* B2Te5 in I4/m: DFT-PBE (remark: without LO-TO splitting) ω_max(Γ) 616 cm^-1